Simulation summary

| formula | symmetry | case | functional | remark | result |
|---|---|---|---|---|---|
| Heusler Co2GaMn | - | gold dissolved at low concentration | r2SCAN meta-GGA | it replaces Co | solution energy at the solubility limit 0.36 eV; ΔV 11.0 Å³ per solute atom |
| O4TaTi | #65 | (010) surface plane, terminated by O over TiTaO2 | r2SCAN meta-GGA | - | direction-averaged surface stress (tensile positive) 1.7 N/m |
| Rb2Hg3S4 | Ibam | F on S's site, in the growth that favours it most | r²SCAN+rVV10 with HSE06 band edges | - | E_f(q = +1, EF = E_VBM) -0.14 eV; E_f(q = 0, EF = E_VBM) 1.66 eV; E_f(q = -1, EF = E_VBM) 2.90 eV |
| As2Se3 | #2 | arsenic self-interstitial (As_i) | HSE06 hybrid DFT | - | transition level ε(0/+) measured from the VBM 1.02 eV; transition level ε(0/+) measured down from the CBM 0.88 eV; transition level ε(-/0) measured from the VBM 1.06 eV; transition level ε(-/0) measured down from the CBM 0.84 eV |